| Compound | Symmetry | System | Theory | Remark | Result |
|---|---|---|---|---|---|
| Ru4MoNb3 | Pmmm, No. 47 | under 20 GPa | PBEsol | - | mean atomic volume 14.2 Å³/atom |
| 2H-WTe2 | - | -0.75% axial strain in the [1-100] direction | rVV10 | without LO-TO splitting | highest Γ-point phonon frequency 231 cm^-1 |